Computed values

amorphous Ga-Zn oxide (Ga:Zn = 5:1), H atom (of a hydroxyl; nearest O at 0.974 and 2.02 Å; its O has Ga at 1.96 Å (which has 5 O), Ga at 1.97 Å (5 O)) at interstitial H (charge -1; as a hydroxyl; nearest metals Ga at 2.4 Å, Ga at 2.5 Å, Ga at 2.5 Å, Ga at 2.7 Å and Ga at 2.9 Å) by LAK on r²SCAN geometries (remark: such values missed their lab check, which had only other elements; a learned potential made the glass; metals trap two of the electrons; includes a lasting rearrangement of the glass) => ²H QCC (C_Q) 0.262 MHz, asymmetry parameter η of the electric field gradient tensor 0.04
amorphous 3:1:1 indium-gallium-zinc oxide, H atom (neighbours Zn at 1.68 Å (which has 4 O), In at 1.79 Å (4 O); nearest O at 2.44 and 2.48 Å) at an O vacancy holding one H (charge +1; as H on metal; the missing O was bonded to 2 In and 2 Zn; nearest metals Zn at 1.5 Å, In at 2.2 Å, In at 2.3 Å, Zn at 2.3 Å and Zn at 3.4 Å) by r2SCAN meta-GGA (remark: such values missed their lab check, which had only other elements; a learned potential made the glass) => ²H QCC (C_Q) 0.051 MHz, asymmetry parameter η of the electric field gradient tensor 0.66
amorphous 1:3:2 indium-gallium-zinc oxide, H atom (of a hydroxyl; nearest O at 1.002 and 1.68 Å; its O has Ga at 1.88 Å (which has 5 O), Zn at 1.96 Å (4 O)) at interstitial H (charge +1; as a hydroxyl; nearest metals Zn at 2.3 Å, Ga at 2.3 Å, Zn at 2.8 Å, Ga at 2.9 Å and Ga at 3.0 Å) by LAK on r²SCAN geometries (remark: such values missed their lab check, which had only other elements; a learned potential made the glass; includes a lasting rearrangement of the glass) => ²H QCC (C_Q) 0.186 MHz, asymmetry parameter η of the electric field gradient tensor 0.12
amorphous 2:1:1 indium-gallium-zinc oxide, H atom (of a hydroxyl; nearest O at 0.973 and 2.26 Å; its O has In at 2.18 Å (which has 5 O), In at 2.30 Å (6 O), In at 2.31 Å (5 O); H at 2.28 Å) at an O vacancy holding two H (charge +2; as one H on metal and a hydroxyl; the missing O was bonded to 1 In, 2 Ga and 1 Zn; nearest metals Ga at 1.7 Å, Zn at 2.0 Å, In at 2.2 Å, Ga at 2.9 Å and In at 3.8 Å) by HSE06 on r²SCAN geometries (remark: such values missed their lab check, which had only other elements; a learned potential made the glass) => ²H QCC (C_Q) 0.276 MHz, asymmetry parameter η of the electric field gradient tensor 0.02
In₂O₃ in the amorphous phase, H atom (neighbours In at 1.89 Å (which has 5 O), In at 2.13 Å (4 O); nearest O at 2.49 and 2.53 Å; H at 1.60 Å) at two interstitial H from a split H2 (charge 0; as one H on metal and a hydroxyl; the metals nearest to either H are In at 1.9 Å, In at 2.1 Å, In at 2.6 Å, In at 2.6 Å and In at 3.1 Å) by HSE06 on r²SCAN geometries (remark: such values missed their lab check, which had only other elements; a learned potential made the glass; includes a lasting rearrangement of the glass; the sign means little, as η is near 1) => ²H QCC (C_Q) -0.030 MHz, asymmetry parameter η of the electric field gradient tensor 0.94
amorphous Ga-Zn oxide (Ga:Zn = 2:1), H atom (neighbours Ga at 1.66 Å (which has 3 O), Ga at 1.83 Å (4 O); nearest O at 2.77 and 2.79 Å) at an O vacancy holding one H (charge +1; as H on metal; the missing O was bonded to 3 Ga; nearest metals Ga at 1.8 Å, Ga at 1.9 Å, Ga at 2.9 Å, Ga at 3.5 Å and Zn at 3.5 Å) by LAK on r²SCAN geometries (remark: such values missed their lab check, which had only other elements; a learned potential made the glass) => ²H QCC (C_Q) 0.071 MHz, asymmetry parameter η of the electric field gradient tensor 0.32
amorphous 10:1:1 indium-gallium-zinc oxide, H atom (neighbours In at 1.84 Å (which has 4 O), In at 2.31 Å (5 O); nearest O at 2.52 and 2.80 Å) at an O vacancy holding two H (charge 0; as two H on metals; the missing O was bonded to 2 In and 1 Ga; nearest metals In at 1.8 Å, In at 2.1 Å, Ga at 2.9 Å, In at 3.2 Å and In at 3.5 Å) by LAK on r²SCAN geometries (remark: such values missed their lab check, which had only other elements; a learned potential made the glass) => ²H QCC (C_Q) 0.039 MHz, asymmetry parameter η of the electric field gradient tensor 0.42
amorphous In-Ga oxide (In:Ga = 1:5), H atom (neighbours Ga at 1.65 Å (which has 4 O), Ga at 1.80 Å (4 O); nearest O at 2.33 and 2.37 Å; H at 2.00 Å) at an O vacancy with two H 4.0 and 5.8 Å away (charge +2; as one H on metal and a hydroxyl; the missing O was bonded to 3 Ga; the metals nearest to the vacant site are Ga at 2.1 Å, Ga at 2.2 Å, Ga at 2.6 Å, Ga at 2.8 Å and Ga at 3.0 Å) by LAK on r²SCAN geometries (remark: such values missed their lab check, which had only other elements; a learned potential made the glass; includes a lasting rearrangement of the glass) => ²H QCC (C_Q) 0.057 MHz, asymmetry parameter η of the electric field gradient tensor 0.73
amorphous 2:3:1 indium-gallium-zinc oxide, H atom (neighbours Ga at 1.74 Å (which has 4 O), In at 1.92 Å (5 O); nearest O at 2.59 and 2.65 Å) at an O vacancy holding one H (charge +1; as H on metal; the missing O was bonded to 2 In and 2 Ga; nearest metals In at 2.1 Å, Ga at 2.2 Å, Ga at 2.4 Å, In at 2.5 Å and Zn at 2.9 Å) by HSE06 on r²SCAN geometries (remark: such values missed their lab check, which had only other elements; a learned potential made the glass) => ²H QCC (C_Q) 0.050 MHz, asymmetry parameter η of the electric field gradient tensor 0.52
amorphous In-Ga mixed oxide with a molar In-to-Ga ratio of 3:1, H atom (of a hydroxyl; nearest O at 0.970 and 2.29 Å; its O has In at 2.21 Å (which has 5 O), In at 2.24 Å (6 O), In at 2.25 Å (6 O)) at an O vacancy holding two H (charge +2; as one H on metal and a hydroxyl; the missing O was bonded to 3 In and 1 Ga; nearest metals In at 2.1 Å, Ga at 2.2 Å, In at 2.2 Å, In at 2.5 Å and In at 3.4 Å) by HSE06 on r²SCAN geometries (remark: such values missed their lab check, which had only other elements; a learned potential made the glass) => ²H QCC (C_Q) 0.291 MHz, asymmetry parameter η of the electric field gradient tensor 0.04
InGaZnO₄ (amorphous, low density, 4.75 g/cm³), H atom (of a hydroxyl; nearest O at 0.972 and 2.22 Å; its O has Zn at 1.93 Å (which has 4 O), In at 2.06 Å (5 O)) at interstitial H (charge -1; as a hydroxyl; nearest metals In at 2.5 Å, Zn at 2.7 Å, Zn at 2.7 Å, In at 3.6 Å and Ga at 3.6 Å) by HSE06 on r²SCAN geometries (remark: such values missed their lab check, which had only other elements; a learned potential made the glass; metals trap two of the electrons, and in HSE06 such forms are almost never as stable as charge +1) => ²H QCC (C_Q) 0.276 MHz, asymmetry parameter η of the electric field gradient tensor 0.05
amorphous 1:3:6 indium-gallium-zinc oxide, H atom (neighbours Ga at 1.67 Å (which has 3 O), Ga at 1.68 Å (3 O); nearest O at 2.65 and 2.77 Å) at an O vacancy holding two H (charge 0; as two H on metals; the missing O was bonded to 2 Ga and 1 Zn; nearest metals Ga at 1.8 Å, Ga at 1.9 Å, Zn at 2.5 Å, Ga at 2.6 Å and Zn at 3.2 Å) by r2SCAN meta-GGA (remark: such values missed their lab check, which had only other elements; a learned potential made the glass) => ²H QCC (C_Q) 0.085 MHz, asymmetry parameter η of the electric field gradient tensor 0.25
amorphous Ga-Zn oxide (Ga:Zn = 1:2), H atom (of a hydroxyl; nearest O at 0.968 and 2.24 Å; its O has Zn at 2.05 Å (which has 3 O), Zn at 2.08 Å (5 O), Zn at 2.16 Å (5 O)) at interstitial H (charge -1; as a hydroxyl; nearest metals Zn at 2.2 Å, Zn at 2.4 Å, Zn at 2.4 Å, Zn at 2.4 Å and Zn at 2.7 Å) by HSE06 on r²SCAN geometries (remark: such values missed their lab check, which had only other elements; a learned potential made the glass; metals trap two of the electrons, and in HSE06 such forms are almost never as stable as charge +1; includes a lasting rearrangement of the glass) => ²H QCC (C_Q) 0.306 MHz, asymmetry parameter η of the electric field gradient tensor 0.01
amorphous Ga-Zn mixed oxide with a molar Ga-to-Zn ratio of 1:1, H atom (neighbours Ga at 1.60 Å (which has 3 O), Zn at 1.75 Å (3 O); nearest O at 2.67 and 2.68 Å) at interstitial H (charge -1; as H on metal; nearest metals Ga at 1.6 Å, Zn at 1.7 Å, Zn at 2.7 Å, Ga at 2.7 Å and Ga at 3.2 Å) by LAK on r²SCAN geometries (remark: such values missed their lab check, which had only other elements; a learned potential made the glass; usually not the lowest form at this charge; includes a lasting rearrangement of the glass) => ²H QCC (C_Q) 0.096 MHz, asymmetry parameter η of the electric field gradient tensor 0.12
amorphous Ga-Zn mixed oxide with a molar Ga-to-Zn ratio of 1:5, H atom (neighbours Zn at 1.66 Å (which has 3 O), Zn at 1.67 Å (3 O); nearest O at 2.71 and 2.74 Å) at an O vacancy holding one H (charge +1; as H on metal; the missing O was bonded to 4 Zn; nearest metals Zn at 1.9 Å, Zn at 2.0 Å, Zn at 2.0 Å, Zn at 2.4 Å and Zn at 3.1 Å) by r2SCAN meta-GGA (remark: such values missed their lab check, which had only other elements; a learned potential made the glass) => ²H QCC (C_Q) 0.057 MHz, asymmetry parameter η of the electric field gradient tensor 0.55
amorphous In-Ga mixed oxide with a molar In-to-Ga ratio of 1:1, H atom (neighbours In at 1.80 Å (which has 4 O), In at 2.02 Å (5 O); nearest O at 2.62 and 2.74 Å) at interstitial H (charge -1; as H on metal; nearest metals In at 1.8 Å, In at 2.0 Å, Ga at 3.1 Å, Ga at 3.5 Å and Ga at 3.7 Å) by LAK on r²SCAN geometries (remark: such values missed their lab check, which had only other elements; a learned potential made the glass; usually not the lowest form at this charge) => ²H QCC (C_Q) 0.079 MHz, asymmetry parameter η of the electric field gradient tensor 0.03